Calculated properties

With r2SCAN+rVV10, we obtain for triclinic TiPtSeSTe₂ in P1, no. 1 a mean distance from S to its 3 nearest neighbours of 2.418 Å. With SevenNet-0 (machine-learned potential), we obtain for Au on the Fe site in L12 Fe₃Pt (1/24 substitution) a substitution energy of 1.61 eV. Calculations on Ge on the Ga site in trigonal HfTaGaC in P3̄m1, no. 164 (1/8 substitution) with hybrid DFT (HSE06) yield a density of states within about 0.4 eV of the Fermi level of 0.257 states/eV per atom. With DFT-PBEsol, we obtain for rhombohedral ordered Mg₀.₄Cd₀.₆S₀.₂Se₀.₈ in R3m, no. 160 a volume of 26.6 Å³/atom. With DFT (r2SCAN), we obtain for tetragonal MgSc₂Ni in P4/mmm, no. 123 a lattice constant a of 3.226 Å and a lattice constant c of 7.483 Å. With mTASK, we obtain for a neutral vacant Au site in tetragonal AuAlS₂ in P4₂/m, no. 84 (32-atom simulation cell) a net spin moment of the cell of 1 μB and a largest spin moment on one atom of 0.203 μB. Calculations on the (010) surface of Sr6GeN2 in C2/m (10.5 Å film) with DFT-PBEsol yield a surface energy of 0.44 J/m2. Calculations on Zn substituting for Ag in HfZrAg in P4/nmm (1 in 8) with vdW-DF-cx yield a density of states within about 0.4 eV of the Fermi level of 0.915 states/eV per atom. Calculations on monoclinic CoPdNi(100) in C2/m, no. 12 (d_slab = 21.3 Å) with r2SCAN+rVV10 yield a surface energy of 2.26 J/m2. Calculations on cubic HfRuRhIn in F4̄3m, no. 216 with TM yield a density of states within about 0.4 eV of the Fermi level of 0.190 states/eV per atom. Calculations on O on the S site in triclinic SiSSe in P1̄, no. 2 (1/12 substitution) with r2SCAN+rVV10 (remark: doubtful: it includes the strain energy of another functional's geometry) yield a substitution energy of -2.40 eV. Calculations on cubic TaWCr₂ in Fm3̄m, no. 225 with MACE-MPA-0 (machine-learned potential) (remark: without LO-TO splitting) yield a highest zone-center phonon of 274 cm-1.